Relaxed structures from a DFT study of interstitial H in amorphous In-Ga-Sn-Zn oxide (In:Ga:Sn:Zn = 2:1:1:2)

They can include metastable forms and reference structures, such as a clean host or a free molecule. Learned potentials proposed many of the starting structures, and made any amorphous part.

A periodic cell (Ga10HIn20O85Sn10Zn20, charge +1), relaxed in r2SCAN:
146
Lattice="12.1908 0 0 0 12.1908 0 0 0 12.1908" pbc="T T T"
O 11.976 0.572 0.344
O 8.332 7.557 0.384
Sn 3.812 1.422 0.508
O 2.171 2.541 0.576
O 5.561 0.44 0.69
O 8.355 2.129 0.69
Zn 3.349 7.158 0.661
O 5.334 7.293 1.02
O 9.805 11.357 1.047
O 3.395 5.262 1.104
In 8.732 9.607 1.115
In 0.212 2.562 1.223
Zn 5.466 5.244 1.183
O 11.094 6.161 1.207
In 12.059 8.226 1.437
Zn 5.798 10.903 1.525
O 2.068 8.223 1.614
Sn 2.448 10.257 1.734
O 2.935 0.055 1.838
O 8.255 4.502 1.817
O 0.403 10.268 1.907
In 8.931 6.543 2.029
O 4.438 9.739 2.322
In 11.341 11.922 2.325
O 10.125 8.581 2.384
Sn 8.715 2.64 2.649
O 10.764 3.454 2.552
O 1.209 4.306 2.626
O 7.436 10.483 2.665
O 3.797 2.598 2.806
O 0.426 1.4 3.01
Sn 11.697 5.259 3.035
In 5.194 7.708 2.994
Sn 3.173 4.701 3.073
O 5.296 5.132 3.121
O 6.955 1.59 3.209
H 7.522 8.847 3.194
O 9.798 1.046 3.273
Zn 2.27 1.233 3.274
O 7.428 7.866 3.335
O 0.181 7.151 3.413
O 3.318 6.787 3.643
Zn 1.861 8.026 3.732
Ga 7.292 11.969 3.696
O 9.948 6.162 3.799
O 2.292 10.021 3.899
O 5.406 11.878 4.022
Sn 4.983 1.626 4.13
Zn 4.279 10.28 4.34
In 11.256 2.237 4.398
Zn 6.608 4.471 4.387
O 11.574 11.432 4.417
In 10.618 8.177 4.452
O 8.493 3.429 4.581
O 3.147 1.056 5.02
O 11.603 4.37 5.001
O 5.197 8.2 5.009
Ga 0.869 10.519 4.995
O 2.805 4.705 5.089
O 5.668 3.003 5.335
Zn 7.098 7.781 5.333
O 7.562 5.825 5.394
O 0.158 8.892 5.419
O 7.994 12.14 5.358
In 9.601 5.11 5.589
O 9.4 9.487 5.596
In 9.92 11.547 5.645
In 3.893 6.591 5.737
O 10.094 1.629 6.083
In 7.852 1.946 6.101
O 0.469 2.056 6.059
O 4.085 10.482 6.237
In 1.202 4.097 6.254
O 10.55 7.036 6.487
O 2.453 7.959 6.498
O 1.341 11.297 6.592
Sn 2.12 1.019 6.802
Zn 4.539 3.486 6.936
O 4.986 5.348 6.878
O 6.009 0.913 6.97
In 0.441 7.604 7.053
O 7.385 7.805 7.245
O 2.683 2.934 7.331
Ga 4.949 11.723 7.27
In 6.997 5.556 7.402
Ga 11.331 1.542 7.516
In 9.335 8.592 7.515
O 7.191 3.326 7.601
O 0.536 5.553 7.608
O 9.261 4.906 7.66
Sn 3.405 9.295 7.703
O 10.627 11.832 7.736
O 3.517 0.417 8.124
O 4.587 7.761 8.244
O 8.336 1.278 8.284
Zn 10.7 5.833 8.432
O 11.608 8.95 8.425
O 0.752 1.004 8.454
Zn 6.298 8.824 8.496
In 0.337 11.019 8.496
Ga 6.428 1.71 8.646
O 8.373 10.211 8.595
O 4.998 10.384 8.649
O 10.873 2.772 8.811
Ga 9.051 11.901 8.82
O 4.907 2.886 8.937
In 8.869 3.347 9.065
O 2.141 9.96 9.103
Zn 3.029 2.284 9.346
O 6.76 5.465 9.408
O 9.464 7.428 9.357
Zn 1.287 5.517 9.495
O 2.039 7.299 9.472
Ga 3.861 6.961 9.724
O 6.11 0.377 9.927
Zn 4.305 11.81 9.945
O 1.808 3.732 10.05
Zn 0.099 2.812 10.098
O 11.648 6.193 10.113
Sn 11.102 8.231 10.274
O 6.792 8.283 10.281
Sn 5.629 4.098 10.397
O 7.326 2.789 10.486
O 4.043 5.343 10.474
Zn 8.075 9.793 10.499
O 12.051 11.159 10.478
In 7.951 6.578 10.729
O 9.104 12.167 10.663
Ga 2.081 8.969 10.76
O 3.047 0.765 10.868
O 9.191 4.761 10.943
O 3.808 8.192 11.175
O 9.925 9.535 11.268
O 0.426 8.406 11.544
Zn 1.333 12.042 11.488
In 7.275 0.755 11.621
Ga 10.639 11.573 11.6
Zn 10.997 5.186 11.709
O 11.623 3.421 11.758
Zn 2.837 4.107 11.766
O 4.668 3.067 11.875
O 6.652 5.005 11.947
Zn 5.753 8.628 11.869
O 2.457 10.441 11.902
O 6.974 10.26 12.142
Ga 8.115 3.832 12.175

A periodic cell (Ga10HIn20O85Sn10Zn20, charge +1), relaxed in HSE06:
146
Lattice="12.1908 0 0 0 12.1908 0 0 0 12.1908" pbc="T T T"
Ga 8.113 3.854 0.001
O 11.961 0.573 0.341
Sn 3.802 1.382 0.446
O 8.344 7.538 0.388
O 2.183 2.513 0.595
O 5.561 0.44 0.651
O 8.343 2.152 0.697
Zn 3.344 7.155 0.696
O 3.398 5.256 1.111
O 5.324 7.305 1.084
In 8.723 9.6 1.133
O 9.82 11.324 1.052
In 0.22 2.556 1.23
Zn 5.475 5.277 1.222
O 11.092 6.169 1.221
In 12.05 8.234 1.437
Zn 5.811 10.908 1.51
O 2.056 8.241 1.619
Sn 2.425 10.262 1.716
O 2.945 0.049 1.812
O 8.269 4.516 1.83
O 0.392 10.275 1.889
In 8.953 6.55 2.036
O 4.417 9.777 2.338
In 11.335 11.928 2.319
O 10.119 8.576 2.392
O 10.773 3.467 2.557
O 1.214 4.323 2.634
Sn 8.72 2.658 2.651
O 7.436 10.521 2.666
O 3.776 2.631 2.85
O 0.421 1.398 3.01
Sn 11.699 5.261 3.035
In 5.167 7.782 3.033
Sn 3.173 4.714 3.078
O 5.274 5.097 3.146
O 9.806 1.074 3.25
Zn 2.279 1.258 3.237
O 6.952 1.627 3.202
H 7.522 8.866 3.223
O 7.418 7.891 3.346
O 0.17 7.15 3.392
O 3.31 6.798 3.634
Zn 1.847 8.031 3.729
Ga 7.293 12.01 3.681
O 9.952 6.168 3.811
O 2.255 10.057 3.875
O 5.41 11.937 4.019
Sn 4.977 1.667 4.128
Zn 4.182 10.444 4.302
In 11.254 2.243 4.393
Zn 6.598 4.465 4.408
O 11.541 11.413 4.401
In 10.624 8.172 4.453
O 8.513 3.415 4.588
O 3.147 1.035 5.007
O 11.601 4.374 4.996
Ga 0.839 10.522 4.984
O 2.784 4.733 5.089
O 5.204 8.107 5.054
Zn 7.093 7.732 5.341
O 8.02 12.16 5.329
O 5.674 2.991 5.358
O 7.579 5.794 5.417
O 0.193 8.861 5.382
In 9.608 5.099 5.588
O 9.45 9.488 5.621
In 3.88 6.568 5.735
In 9.923 11.545 5.659
O 10.113 1.615 6.079
In 7.875 1.94 6.103
O 0.471 2.075 6.051
In 1.198 4.102 6.25
O 4.094 10.451 6.217
O 10.557 7.041 6.502
O 2.459 7.935 6.535
O 1.32 11.306 6.568
Sn 2.113 1.02 6.777
O 4.995 5.35 6.881
O 6.039 0.881 6.965
Zn 4.54 3.494 6.95
In 0.44 7.609 7.042
Ga 4.947 11.712 7.231
O 2.677 2.928 7.312
O 7.4 7.784 7.254
In 6.999 5.538 7.412
Ga 11.337 1.532 7.517
In 9.328 8.591 7.519
O 7.211 3.309 7.597
O 0.549 5.565 7.595
O 9.28 4.884 7.655
Sn 3.422 9.282 7.697
O 10.626 11.825 7.74
O 3.521 0.413 8.074
O 8.346 1.27 8.292
O 4.58 7.765 8.283
O 0.761 0.985 8.417
Zn 10.692 5.862 8.418
O 11.633 8.943 8.427
Zn 6.3 8.8 8.502
In 0.35 11.016 8.486
Ga 6.432 1.699 8.623
O 8.388 10.203 8.61
O 5.005 10.383 8.612
O 10.863 2.735 8.832
Ga 9.055 11.894 8.834
O 4.923 2.885 8.929
In 8.869 3.34 9.06
O 2.151 9.942 9.085
Zn 3.025 2.308 9.321
O 6.801 5.429 9.417
O 9.474 7.438 9.356
Zn 1.272 5.526 9.491
O 2.049 7.293 9.526
Ga 3.864 6.96 9.758
O 6.108 0.393 9.922
Zn 4.306 11.824 9.893
Zn 0.081 2.842 10.117
O 1.802 3.736 10.053
O 11.637 6.206 10.112
Sn 11.107 8.24 10.267
O 6.799 8.252 10.285
Sn 5.637 4.088 10.399
O 7.338 2.797 10.486
O 4.065 5.328 10.462
Zn 8.073 9.774 10.514
O 12.024 11.176 10.452
In 7.971 6.571 10.726
O 9.079 12.155 10.678
O 3.027 0.748 10.834
Ga 2.083 8.949 10.757
O 9.19 4.765 10.96
O 3.812 8.182 11.207
O 9.93 9.525 11.265
O 0.412 8.413 11.546
Zn 1.308 12.021 11.478
In 7.268 0.816 11.598
Ga 10.625 11.559 11.599
Zn 10.996 5.202 11.718
O 4.648 3.023 11.822
O 11.654 3.45 11.789
Zn 2.85 4.087 11.777
Zn 5.766 8.583 11.884
O 2.435 10.428 11.895
O 6.63 4.985 11.962
O 6.969 10.192 12.171

A periodic cell (Ga10HIn20O85Sn10Zn20, charge +1), relaxed in r2SCAN:
146
Lattice="12.1908 0 0 0 12.1908 0 0 0 12.1908" pbc="T T T"
Ga 8.058 3.837 0.004
O 6.941 10.145 0.014
O 11.911 0.599 0.419
O 8.523 7.51 0.361
O 2.114 2.569 0.51
Sn 3.812 1.502 0.577
Zn 3.296 7.185 0.645
O 5.562 0.503 0.667
O 8.439 2.125 0.666
O 5.266 7.317 0.942
O 3.341 5.293 1.083
O 9.794 11.17 1.077
Zn 5.42 5.279 1.155
O 11.29 6.121 1.17
In 0.263 2.52 1.342
In 12.068 8.221 1.448
In 8.574 9.496 1.424
Zn 5.777 10.964 1.488
O 2.066 8.261 1.63
O 8.21 4.462 1.836
Sn 2.442 10.294 1.787
O 2.903 0.099 1.852
O 0.406 10.283 1.867
In 8.791 6.51 2.124
O 4.427 9.81 2.319
In 11.287 11.872 2.347
O 10.793 3.439 2.475
O 10.194 8.549 2.453
O 3.772 2.557 2.75
Sn 8.71 2.623 2.652
O 1.24 4.249 2.661
O 7.332 10.641 2.669
In 5.348 7.867 2.907
Sn 11.736 5.258 3.016
O 0.415 1.336 3.102
Sn 3.207 4.723 3.06
O 5.294 4.976 3.052
O 6.927 1.645 3.234
O 7.45 7.785 3.152
O 9.788 1.038 3.278
Zn 2.26 1.174 3.352
O 0.256 7.133 3.478
O 3.474 6.827 3.583
Zn 1.953 8.005 3.727
O 10.001 6.121 3.764
Ga 7.216 12.03 3.76
O 2.276 10.032 3.934
O 5.345 11.946 4.108
Sn 4.949 1.692 4.16
In 11.225 2.222 4.423
Zn 6.631 4.493 4.355
Zn 4.327 10.251 4.386
O 11.526 11.344 4.428
In 10.688 8.145 4.502
O 8.53 3.421 4.582
O 11.604 4.327 4.955
O 5.287 8.351 4.953
O 3.117 1.165 5.083
O 2.832 4.771 5.066
Ga 0.856 10.5 5.056
Zn 7.267 7.899 5.155
O 5.644 3.074 5.345
O 7.579 5.853 5.347
O 7.969 12.15 5.402
In 9.614 5.12 5.569
O 0.144 8.906 5.571
O 9.347 9.433 5.585
In 4.021 6.682 5.669
In 9.88 11.493 5.661
O 10.06 1.593 6.087
In 7.85 1.963 6.114
O 0.42 2.063 6.119
In 1.214 4.1 6.175
O 3.99 10.572 6.259
O 2.535 8.017 6.388
O 10.563 7.014 6.485
O 1.261 11.377 6.635
Sn 2.078 1.068 6.853
Zn 4.517 3.554 6.938
O 4.987 5.415 6.902
O 5.956 0.956 6.963
In 0.583 7.575 7.151
O 7.381 7.835 7.161
O 2.66 2.987 7.349
Ga 4.893 11.778 7.292
In 7.013 5.639 7.364
Ga 11.247 1.533 7.535
O 0.45 5.474 7.541
In 9.346 8.559 7.522
O 7.173 3.329 7.596
O 9.246 4.896 7.627
Sn 3.42 9.313 7.701
O 10.58 11.813 7.771
O 3.47 0.472 8.183
O 4.626 7.817 8.248
O 8.305 1.267 8.319
Zn 10.719 5.809 8.363
O 11.613 8.933 8.435
O 0.682 1.056 8.541
Zn 6.361 8.891 8.472
In 0.287 11.011 8.534
Ga 6.407 1.727 8.63
O 8.329 10.162 8.634
O 4.98 10.431 8.658
O 10.799 2.748 8.856
O 4.908 2.925 8.94
Ga 8.982 11.867 8.851
In 8.809 3.396 9.064
O 1.967 7.179 9.095
O 2.112 9.943 9.098
O 9.492 7.359 9.34
Zn 3.081 2.283 9.388
Zn 1.277 5.406 9.379
O 6.878 5.402 9.386
Ga 3.74 6.958 9.605
O 6.102 0.407 9.928
Zn 0.203 2.595 9.934
Zn 4.307 11.84 9.998
O 1.774 3.693 10.081
O 11.675 6.117 10.101
Sn 11.143 8.154 10.255
O 6.807 8.26 10.256
Sn 5.625 4.148 10.385
O 4.021 5.372 10.41
O 7.304 2.815 10.537
O 12.108 11.212 10.539
Zn 8.121 9.735 10.612
In 7.983 6.577 10.742
O 9.082 12.105 10.702
Ga 2.06 9.15 10.825
O 3.062 0.814 10.919
O 9.222 4.709 11.002
O 3.648 8.157 11.084
O 10.008 9.514 11.171
O 0.491 8.373 11.508
In 7.285 0.784 11.61
Ga 10.604 11.387 11.622
Zn 1.321 12.143 11.583
H 10.696 2.772 11.735
O 11.539 3.25 11.688
Zn 2.831 4.152 11.746
Zn 10.998 5.204 11.702
Zn 5.691 8.61 11.778
O 4.648 3.142 11.889
O 6.645 5.064 11.937
O 2.501 10.543 11.954

A periodic cell (Ga10HIn20O85Sn10Zn20, charge +1), relaxed in HSE06:
146
Lattice="12.1908 0 0 0 12.1908 0 0 0 12.1908" pbc="T T T"
Ga 8.078 3.849 0.016
O 6.954 10.114 0.032
O 11.921 0.602 0.427
O 8.509 7.492 0.379
Sn 3.793 1.461 0.522
O 2.133 2.569 0.528
O 5.551 0.491 0.64
O 8.409 2.136 0.677
Zn 3.341 7.177 0.701
O 5.311 7.288 1.008
O 3.364 5.275 1.098
O 9.817 11.166 1.077
Zn 5.444 5.273 1.196
O 11.312 6.124 1.169
In 0.274 2.519 1.336
In 12.048 8.22 1.435
In 8.586 9.514 1.4
Zn 5.785 10.962 1.484
O 2.051 8.246 1.614
Sn 2.43 10.271 1.736
O 2.895 0.074 1.802
O 8.229 4.464 1.848
O 0.404 10.268 1.885
In 8.75 6.521 2.152
O 4.412 9.806 2.298
In 11.303 11.887 2.329
O 10.168 8.544 2.438
O 10.811 3.452 2.477
Sn 8.703 2.624 2.657
O 1.24 4.271 2.662
O 7.343 10.643 2.66
O 3.767 2.548 2.776
In 5.326 7.89 2.939
Sn 11.729 5.264 3.005
O 0.426 1.353 3.096
Sn 3.199 4.711 3.066
O 5.269 4.94 3.086
O 6.925 1.638 3.239
O 7.413 7.748 3.208
O 9.811 1.071 3.253
Zn 2.276 1.171 3.313
O 0.226 7.131 3.458
O 3.448 6.824 3.582
Zn 1.923 8.007 3.677
O 9.992 6.127 3.763
Ga 7.214 12.024 3.759
O 2.274 10.043 3.904
O 5.347 11.944 4.114
Sn 4.945 1.682 4.158
In 11.24 2.239 4.41
Zn 6.6 4.472 4.4
Zn 4.277 10.279 4.38
O 11.524 11.373 4.405
In 10.662 8.16 4.467
O 8.533 3.405 4.582
O 11.602 4.349 4.963
O 5.234 8.324 4.977
Ga 0.856 10.534 5.014
O 3.115 1.132 5.071
O 2.801 4.788 5.067
Zn 7.195 7.83 5.184
O 5.636 3.03 5.362
O 7.585 5.814 5.38
O 8.008 12.16 5.374
O 0.168 8.911 5.46
In 9.609 5.108 5.556
O 9.417 9.461 5.616
In 3.96 6.67 5.666
In 9.91 11.511 5.665
O 10.083 1.595 6.076
In 7.87 1.947 6.108
O 0.426 2.106 6.114
In 1.203 4.134 6.2
O 3.956 10.53 6.274
O 10.567 7.033 6.474
O 2.496 7.952 6.518
O 1.225 11.41 6.602
Sn 2.07 1.086 6.828
O 5.008 5.424 6.846
Zn 4.509 3.57 6.935
O 5.985 0.899 6.956
In 0.476 7.617 7.048
O 7.377 7.821 7.168
O 2.654 2.995 7.333
Ga 4.867 11.761 7.267
In 7.009 5.62 7.38
Ga 11.258 1.54 7.53
In 9.319 8.567 7.514
O 7.196 3.315 7.579
O 9.277 4.887 7.618
O 0.532 5.565 7.572
Sn 3.415 9.289 7.734
O 10.586 11.825 7.771
O 3.465 0.487 8.143
O 8.309 1.261 8.313
O 4.623 7.81 8.291
Zn 10.722 5.824 8.372
O 11.64 8.938 8.426
O 0.694 1.075 8.513
Zn 6.355 8.877 8.487
In 0.308 11.031 8.522
Ga 6.405 1.709 8.598
O 8.334 10.166 8.628
O 4.976 10.428 8.641
Ga 8.991 11.867 8.849
O 10.799 2.745 8.854
O 4.929 2.932 8.92
In 8.813 3.386 9.045
O 2.122 9.966 9.094
O 9.496 7.379 9.326
Zn 3.085 2.308 9.364
O 6.903 5.382 9.394
Zn 1.295 5.517 9.445
O 2.041 7.3 9.441
Ga 3.849 6.985 9.724
O 6.078 0.431 9.925
Zn 0.219 2.642 9.914
Zn 4.287 11.839 9.962
O 1.786 3.743 10.069
O 11.659 6.149 10.102
Sn 11.128 8.183 10.24
O 6.818 8.235 10.265
Sn 5.653 4.118 10.389
O 4.078 5.354 10.422
O 7.333 2.817 10.525
O 12.036 11.267 10.491
Zn 8.103 9.741 10.602
In 7.998 6.57 10.747
O 9.037 12.099 10.704
Ga 2.067 8.993 10.764
O 3.031 0.789 10.898
O 9.227 4.721 11.011
O 3.773 8.195 11.178
O 9.985 9.517 11.161
O 0.424 8.406 11.523
In 7.26 0.829 11.589
Ga 10.57 11.393 11.607
Zn 1.295 12.062 11.568
H 10.722 2.775 11.72
O 11.556 3.259 11.688
Zn 11.005 5.214 11.708
O 4.644 3.082 11.838
Zn 2.861 4.139 11.752
Zn 5.722 8.59 11.822
O 6.641 5.027 11.949
O 2.433 10.454 11.91

A periodic cell (Ga10HIn20O85Sn10Zn20, charge +1), relaxed in r2SCAN:
146
Lattice="12.1908 0 0 0 12.1908 0 0 0 12.1908" pbc="T T T"
O 11.911 0.534 0.352
Sn 3.745 1.404 0.41
O 8.408 7.542 0.397
O 2.117 2.533 0.556
O 5.519 0.51 0.667
O 8.363 2.143 0.679
Zn 3.37 7.194 0.689
O 3.409 5.303 1.106
O 5.321 7.382 1.065
O 9.75 11.254 1.083
In 0.158 2.524 1.222
O 11.155 6.181 1.247
Zn 5.521 5.371 1.272
In 8.589 9.548 1.333
In 12.034 8.216 1.468
Zn 5.75 10.992 1.51
O 2.067 8.24 1.632
Sn 2.389 10.279 1.693
O 2.9 0.074 1.812
O 8.251 4.514 1.818
O 0.361 10.266 1.882
In 8.821 6.559 2.143
In 11.274 11.895 2.33
O 4.37 9.889 2.351
O 10.138 8.575 2.458
Sn 8.736 2.684 2.639
O 10.776 3.461 2.566
O 1.242 4.326 2.644
O 7.325 10.613 2.663
O 3.672 2.64 2.85
O 0.379 1.367 3.009
In 5.354 8.074 3.003
Sn 3.205 4.752 3.072
O 5.298 4.883 3.113
Sn 11.733 5.272 3.053
Zn 2.227 1.285 3.233
O 6.952 1.704 3.159
O 9.749 1.044 3.257
O 7.412 7.727 3.262
O 0.255 7.168 3.496
O 3.567 6.89 3.654
Zn 1.989 7.991 3.684
Ga 7.308 12.089 3.663
O 9.996 6.136 3.831
O 2.195 10.059 3.892
Sn 5.017 1.787 4.042
O 5.413 12.052 3.992
Zn 3.863 10.988 4.303
In 11.228 2.212 4.409
Zn 6.651 4.513 4.418
O 11.503 11.424 4.444
In 10.631 8.136 4.49
O 8.538 3.415 4.603
O 3.148 0.856 4.951
O 11.629 4.337 5.013
Ga 0.78 10.487 5.015
O 2.763 4.827 5.078
Zn 7.45 7.822 5.219
O 5.409 8.164 5.169
O 7.972 12.17 5.347
O 5.696 3.021 5.378
O 7.638 5.809 5.431
H 5.144 9.041 5.549
In 9.653 5.071 5.626
O 0.023 8.944 5.576
O 9.281 9.392 5.595
In 9.849 11.471 5.672
In 3.915 6.582 5.774
O 0.494 2.02 6.027
O 10.1 1.604 6.104
In 7.875 1.963 6.142
O 4.331 10.345 6.119
In 1.218 4.072 6.246
O 2.467 8.019 6.416
O 10.565 6.995 6.551
O 1.448 11.182 6.588
Sn 2.134 0.964 6.764
O 5.012 5.34 6.898
O 6.065 0.922 7.002
Zn 4.6 3.471 6.991
In 0.482 7.579 7.095
O 7.416 7.79 7.227
Ga 5.061 11.681 7.207
O 2.715 2.882 7.282
In 7.029 5.59 7.42
Ga 11.345 1.5 7.514
O 7.19 3.328 7.643
O 0.575 5.526 7.61
In 9.353 8.573 7.57
O 9.284 4.865 7.695
Sn 3.386 9.357 7.664
O 10.608 11.779 7.724
O 3.565 0.307 8.003
O 4.549 7.787 8.197
O 8.357 1.275 8.333
O 0.774 0.925 8.383
Zn 10.691 5.845 8.455
Zn 6.313 8.791 8.479
O 11.61 8.918 8.457
In 0.322 10.972 8.477
O 8.368 10.19 8.625
O 5.017 10.368 8.601
Ga 6.437 1.716 8.686
O 10.882 2.707 8.832
O 4.885 2.877 8.945
Ga 9.047 11.878 8.851
In 8.881 3.333 9.103
O 2.156 9.987 9.105
Zn 2.992 2.334 9.335
O 6.738 5.489 9.426
O 2.005 7.328 9.4
O 9.464 7.396 9.392
Zn 1.286 5.527 9.502
Ga 3.83 6.983 9.681
O 6.083 0.372 9.941
Zn 4.272 11.831 9.856
Zn 0.049 2.884 10.139
O 1.776 3.739 10.061
O 11.652 6.17 10.138
Sn 11.102 8.207 10.309
O 6.783 8.289 10.28
Sn 5.592 4.125 10.401
O 3.993 5.359 10.426
O 7.285 2.796 10.493
O 12.004 11.168 10.45
Zn 8.083 9.788 10.574
Ga 2.065 8.978 10.748
O 9.059 12.113 10.698
O 2.978 0.768 10.777
In 7.936 6.587 10.765
O 9.171 4.755 10.954
O 3.776 8.189 11.154
O 9.943 9.525 11.265
Zn 1.259 12.049 11.446
In 7.263 0.768 11.628
O 0.443 8.392 11.561
Ga 10.585 11.452 11.626
O 4.579 3.062 11.807
O 11.571 3.444 11.797
Zn 2.812 4.137 11.798
Zn 10.96 5.218 11.764
Zn 5.711 8.657 11.839
O 2.424 10.466 11.874
O 6.607 5.014 11.97
Ga 8.08 3.844 12.182
O 6.931 10.231 12.184

A periodic cell (Ga10HIn20O85Sn10Zn20, charge +1), relaxed in HSE06:
146
Lattice="12.1908 0 0 0 12.1908 0 0 0 12.1908" pbc="T T T"
Ga 8.092 3.864 0.008
O 6.936 10.174 0.018
O 11.905 0.537 0.355
Sn 3.745 1.382 0.382
O 8.413 7.53 0.405
O 5.521 0.504 0.632
O 2.134 2.515 0.585
O 8.344 2.162 0.688
Zn 3.368 7.185 0.714
O 3.4 5.29 1.12
O 5.317 7.359 1.093
O 9.781 11.221 1.083
In 0.163 2.518 1.222
O 11.165 6.19 1.247
Zn 5.51 5.358 1.284
In 8.589 9.551 1.345
In 12.025 8.224 1.464
Zn 5.761 10.989 1.495
O 2.058 8.248 1.627
Sn 2.393 10.275 1.693
O 2.914 0.066 1.794
O 8.263 4.521 1.833
O 0.371 10.266 1.884
In 8.807 6.569 2.158
O 4.37 9.882 2.331
In 11.281 11.897 2.323
O 10.127 8.57 2.46
Sn 8.734 2.689 2.644
O 10.782 3.472 2.563
O 1.242 4.343 2.663
O 7.334 10.638 2.654
O 3.673 2.651 2.89
O 0.379 1.372 3.007
Sn 11.724 5.278 3.04
In 5.332 8.078 3.008
Sn 3.198 4.749 3.082
O 5.277 4.885 3.132
O 9.769 1.071 3.237
Zn 2.235 1.289 3.207
O 6.946 1.709 3.166
O 7.383 7.717 3.275
O 0.238 7.162 3.468
O 3.546 6.894 3.659
Zn 1.965 7.995 3.667
Ga 7.295 12.096 3.669
O 9.993 6.147 3.833
O 2.196 10.073 3.882
Sn 5.013 1.785 4.048
O 5.406 12.059 4.007
Zn 3.843 11.009 4.333
In 11.233 2.226 4.398
Zn 6.627 4.495 4.44
O 11.489 11.402 4.422
In 10.633 8.143 4.483
O 8.543 3.403 4.606
O 3.136 0.85 4.951
O 11.618 4.346 5.005
Ga 0.775 10.492 4.999
O 2.75 4.838 5.08
Zn 7.401 7.775 5.225
O 5.374 8.166 5.168
O 8.004 12.185 5.328
O 5.683 2.999 5.387
O 7.637 5.782 5.445
O 0.079 8.905 5.512
H 5.108 9.037 5.548
In 9.649 5.07 5.616
O 9.346 9.417 5.619
In 9.868 11.485 5.677
In 3.892 6.579 5.763
O 0.493 2.046 6.022
O 10.118 1.596 6.093
In 7.894 1.953 6.141
O 4.305 10.327 6.142
In 1.208 4.083 6.235
O 2.48 7.997 6.481
O 10.563 7.008 6.554
O 1.395 11.219 6.569
Sn 2.118 0.975 6.752
O 5.027 5.357 6.86
O 6.085 0.885 6.996
Zn 4.583 3.493 6.984
In 0.469 7.588 7.07
O 7.416 7.785 7.22
Ga 5.04 11.676 7.204
O 2.705 2.887 7.269
In 7.028 5.58 7.427
Ga 11.34 1.504 7.516
O 7.205 3.314 7.629
O 0.594 5.549 7.589
In 9.339 8.579 7.562
O 9.291 4.855 7.682
Sn 3.407 9.329 7.701
O 10.603 11.784 7.732
O 3.553 0.318 7.981
O 8.363 1.272 8.334
O 4.564 7.785 8.251
O 0.769 0.932 8.365
Zn 10.674 5.874 8.44
O 11.635 8.92 8.447
Zn 6.325 8.785 8.496
In 0.329 10.984 8.473
O 8.369 10.186 8.632
O 5.014 10.373 8.602
Ga 6.438 1.716 8.655
O 10.871 2.701 8.838
O 4.9 2.892 8.934
Ga 9.043 11.874 8.858
In 8.877 3.334 9.091
O 2.154 9.973 9.098
Zn 2.997 2.362 9.319
O 6.777 5.459 9.431
O 9.472 7.413 9.381
Zn 1.275 5.541 9.49
O 2.029 7.324 9.462
Ga 3.845 6.981 9.729
Zn 4.274 11.852 9.837
O 6.08 0.399 9.933
Zn 0.043 2.894 10.141
O 1.775 3.751 10.062
O 11.642 6.188 10.126
Sn 11.112 8.219 10.287
O 6.799 8.261 10.287
Sn 5.61 4.115 10.404
O 4.026 5.347 10.432
O 11.989 11.195 10.432
O 7.302 2.805 10.486
Zn 8.086 9.775 10.587
O 9.037 12.105 10.708
O 2.971 0.765 10.771
In 7.96 6.581 10.765
Ga 2.067 8.963 10.756
O 9.177 4.761 10.967
O 3.785 8.189 11.188
O 9.955 9.522 11.239
Zn 1.249 12.028 11.456
In 7.256 0.825 11.603
O 0.425 8.405 11.557
Ga 10.576 11.447 11.619
O 4.578 3.035 11.781
O 11.605 3.46 11.811
Zn 2.822 4.118 11.806
Zn 10.973 5.227 11.765
Zn 5.731 8.613 11.858
O 2.41 10.454 11.88
O 6.603 4.993 11.979
